Simulation summary

Crystal & Case & Theory & Remark & Result \\
\hline
N replacing O near the interface of an amorphous HfO$_{2}$ layer on amorphous In$_{3}$GaZn$_{2}$O$_{8}$ & 6.4 Å into the amorphous In3GaZn2O8 from interface 1, at a site bonded to 1 Ga + 2 In + 1 Zn, Fermi level at the VBM of amorphous In3GaZn2O8, against N2 molecules and O2 molecules & HSE06 & one site in one model; includes a wider rearrangement of the stack; not converged with the cell's size; its depth differs with its charge; not checked against measurements & formation energy for a defect charge of +5 -2.73 eV; formation energy for a defect charge of +4 -1.65 eV \\
Hf(MeCp) adsorbed on Si-terminated HfSi(210) (axes b < c < a) & - & rev-vdW-DF2 & this method missed its lab check & E$_{f}$ [reference phases: Hf(s), CH$_{4}$(g), H$_{2}$(g)] 4.82 eV \\
N on O's site near the interface of amorphous Al2O3 on amorphous InGaZnO4 & 6.6 Å into the amorphous InGaZnO4 from interface 2, at a site bonded to 2 Ga + 1 In + 1 Zn, Fermi level at the VBM of amorphous InGaZnO4, against N2 molecules and O2 molecules & r2SCAN & one site in one model; not checked against measurements & formation energy for a defect charge of 0 4.75 eV \\
CCF adsorbed on Ir(100) & - & optB88-vdW//rev-vdW-DF2 & the same calculation in rev-vdW-DF2 missed its lab check & ΔE$_{f}$ (vs. CH$_{4}$(g), HF(g), H$_{2}$(g)) 2.66 eV \\
Pt(PF$_{3}$)$_{2}$ adsorbed on Si-terminated PtSi(011) (axes b < a < c) carrying 10.1 preadsorbed Si per nm² & supercell area of 1.58 nm² & r2SCAN+rVV10//rev-vdW-DF2 & the same calculation in rev-vdW-DF2 missed its lab check on clean surfaces & E$_{f}$ (vs. Pt(s), HF(g), PH$_{3}$(g), H$_{2}$(g)) -6.17 eV; ΔΔE_ads vs. clean surface (positive = weaker binding) -0.12 eV \\
atomic H adsorbed on Ru(0001) precovered with 4.9 I per nm² & 1.02 nm² cell & RPBE//rev-vdW-DF2 & the same calculation in rev-vdW-DF2 missed its lab check on clean surfaces & ΔE$_{f}$ (vs. H$_{2}$(g)) -0.18 eV; ΔΔE_ads vs. clean surface (positive = weaker binding) 0.29 eV \\
an N vacancy near the interface of Si3N4 on the polar faces of Al0.25Ga0.75N & 3.9 Å into the Al0.25Ga0.75N from interface 1, the metal face, (0001), of Al0.25Ga0.75N against Si3N4, at a site bonded to 4 Ga, Fermi level at the VBM of Al0.25Ga0.75N, against N2 molecules & r2SCAN & one site in one model; not checked against measurements & formation energy for a defect charge of +3 1.42 eV; formation energy for a defect charge of +2 1.51 eV; formation energy for a defect charge of +1 1.57 eV; formation energy for a defect charge of 0 3.92 eV; formation energy for a defect charge of -1 6.61 eV \\
interstitial H near the interface of orthorhombic HfO2(100) on amorphous SiO2 & 4.0 Å into the orthorhombic HfO2 from interface 2, bonded to 1 O at charge +1, bonded to 3 Hf at charge -1, Fermi level at the VBM of orthorhombic HfO2, against H2 molecules & HSE06 & one site in one model; not checked against measurements & formation energy for a defect charge of +1 -2.72 eV; formation energy for a defect charge of -1 5.26 eV \\
interstitial H near the interface of HfO2/SiO2 on Si(110) & 3.4 Å into the Si from interface 1, the upper (110) face of Si against SiO2, bonded to 2 Si at charge +1, bonded to 1 Si at charge -1, Fermi level at the VBM of Si, against H2 molecules & r2SCAN & one site in one model; its depth differs with its charge; not checked against measurements & formation energy for a defect charge of -1 2.21 eV \\
interstitial hydrogen near the interface between Al$_{2}$O$_{3}$ and Si(001) & 3.7 Å into the Si from interface 1, the upper (001) face of Si against Al2O3, bonded to 2 Si at charge +1, bonded to 1 Si at charge -1, Fermi level at the VBM of Si, against H2 molecules & r2SCAN & one site in one model; not checked against measurements & formation energy for a defect charge of 0 1.36 eV; formation energy for a defect charge of -1 2.03 eV \\
N replacing O near the interface of an amorphous HfO$_{2}$ layer on amorphous InGaZn$_{4}$O$_{7}$ & 1.9 Å into the amorphous InGaZn4O7 from interface 2, at a site bonded to 1 Ga + 1 In + 2 Zn, Fermi level at the VBM of amorphous InGaZn4O7, against N2 molecules and O2 molecules & r2SCAN & one site in one model; a nearby site is lower; a lower state of another sort isn't counted; includes a wider rearrangement of the stack; not converged with the cell's size; not checked against measurements & formation energy for a defect charge of +5 -0.41 eV; formation energy for a defect charge of +4 0.73 eV \\
O_i in amorphous InGaZnO$_{4}$ with a low mass density of 4.75 g/cm³ & at a site where it rests at charge 0 as a peroxide ion, with O bonded to Ga at 1.91 Å, In at 2.21 Å, and O bonded to Zn at 2.06 Å, In at 2.22 Å, Fermi level at the conduction band minimum, against ½O2 & HSE06 (relaxed in HSE06) & a learned potential made the glass; not checked against measurements, and a related check on crystals missed; one site in one model; a lower form exists & energy of formation for charge state 0 0.82 eV \\
Cu(CH3CH(CH2)CH3) adsorbed on Al/Cu-terminated η2-CuAl(001) (axes b < c < a) & - & RPBE//rev-vdW-DF2 & the same calculation in rev-vdW-DF2 missed its lab check & E$_{f}$ [reference phases: Cu(s), CH$_{4}$(g), H$_{2}$(g)] 3.30 eV \\
Co(CO)(NO) adsorbed on Al/Co-terminated CoAl(110) precovered with 11.0 O per nm² & 0.91 nm² cell & RPBE//rev-vdW-DF2 & the same calculation in rev-vdW-DF2 missed its lab check on clean surfaces; the surface itself rearranges & energy of formation from Co(s), CH$_{4}$(g), H$_{2}$O(g), NH$_{3}$(g) and H$_{2}$(g) 4.86 eV \\
N on O's site in amorphous Ga-Zn oxide (Ga:Zn = 1:2) & mean over sites, Fermi level at the conduction band minimum, against ½N2 and ½O2 & HSE06 (relaxed in HSE06) & a learned potential made the glass; not checked against measurements, and a related check on crystals missed & energy of formation for charge state +1 5.98 eV; energy of formation for charge state 0 4.58 eV; energy of formation for charge state -1 3.44 eV \\
interstitial O in amorphous In-Zn oxide (In:Zn = 1:1) & at a site where it rests at charge 0 as a peroxide ion, with O bonded to Zn at 1.99 Å, In at 2.13 Å, Zn at 2.46 Å, and O bonded to Zn at 1.94 Å, In at 2.42 Å, Fermi level at the conduction band minimum, against ½O2 & HSE06 (relaxed in HSE06) & a learned potential made the glass; not checked against measurements, and a related check on crystals missed; one site in one model & energy of formation for charge state 0 0.91 eV \\
atomic H adsorbed on Ni/Si-terminated NiSi(111) precovered with 6.9 Cl per nm² & 1.16 nm² cell & r2SCAN+rVV10//rev-vdW-DF2 & the same calculation in rev-vdW-DF2 missed its lab check on clean surfaces; the layer rearranges into a higher form than its reference, and a lower one may exist & ΔE$_{f}$ (vs. H$_{2}$(g)) -0.07 eV; ΔΔE_ads vs. clean surface (positive = weaker binding) 0.67 eV \\
NH$_{2}$NH on PF$_{3}$-precovered Rh(111) (3.0 PF$_{3}$/nm²) & supercell area of 1.01 nm² & r2SCAN+rVV10//rev-vdW-DF2 & the same calculation in rev-vdW-DF2 missed its lab check on clean surfaces; the slab's lower magnetic state isn't used & ΔE$_{form}$ (ref. NH$_{3}$(g) and H$_{2}$(g)) 0.29 eV; ΔΔE_ads vs. clean surface (positive = weaker binding) -0.13 eV \\
Hf on In's site near the interface of amorphous HfO2 on amorphous In2O3 & 3.0 Å into the amorphous In2O3 from interface 1, at a site bonded to 6 O, Fermi level at the VBM of amorphous In2O3, against hcp Hf and tetragonal In & HSE06 & one site in one model; a hybrid's energy for a metal is a doubtful reference; not checked against measurements & formation energy for a defect charge of +2 -9.06 eV; formation energy for a defect charge of +1 -8.55 eV \\
AlH(CH3) adsorbed on Al-terminated θ-CuAl2(001) precovered with 3.8 (Cp) per nm² & supercell area of 1.83 nm² & RPBE//rev-vdW-DF2 & the same calculation in rev-vdW-DF2 missed its lab check on clean surfaces; the surface itself rearranges; an adsorbed state may be short-lived; the search may have missed a lower arrangement of the layer & E$_{f}$ relative to Al(s) and CH$_{4}$(g) 2.03 eV \\
one H₂O impurity, intact or dissociated to a hydroxyl pair, in a-In-Zn-O (In:Zn = 1:3) & at a site beside a void where it rests at charge 0 as two hydroxyls, with O bonded to Zn at 2.00 Å, In at 2.14 Å, Zn at 2.15 Å, and O bonded to Zn at 1.94 Å, Zn at 2.02 Å, Zn at 2.10 Å, Fermi level at the conduction band minimum, against water vapour & HISS & a learned potential made the glass; not checked against measurements, and a related check on crystals missed; without dispersion; one site in one model & energy of formation for charge state 0 -1.49 eV \\
Ga replacing Al near the interface of an amorphous Al$_{2}$O$_{3}$ layer on amorphous In$_{3}$GaZn$_{2}$O$_{8}$ & 1.7 Å into the amorphous Al2O3 from interface 1, at a site bonded to 4 O, Fermi level at the VBM of amorphous In3GaZn2O8, against α-Ga and fcc Al & HISS & one site in one model; a hybrid's energy for a metal is a doubtful reference; not checked against measurements & formation energy for a defect charge of 0 3.06 eV \\
single O vacancy near where Al$_{2}$O$_{3}$ meets the As-terminated (001) face of In$_{0.5}$Ga$_{0.5}$As & 5.2 Å into the amorphous Al2O3 from interface 1, the upper As-terminated (001) face of In0.5Ga0.5As against Al2O3, at a site bonded to 3 Al, Fermi level at the VBM of In0.5Ga0.5As, against O2 molecules & r2SCAN & one site in one model; not checked against measurements & formation energy for a defect charge of +1 6.10 eV \\
missing Si atom near the SiO$_{2}$/4H-SiC(1$\bar{1}$00) interface & 1.1 Å into the 4H-SiC from interface 2, at a site bonded to 3 C + 1 O, Fermi level at the VBM of 4H-SiC, against Si & HSE06 & one site in one model; includes a wider rearrangement of the stack; its rebonding leaves an atom further out short of a bond; a broken-symmetry spin state; not checked against measurements & formation energy for a defect charge of -1 10.28 eV; formation energy for a defect charge of -2 12.55 eV \\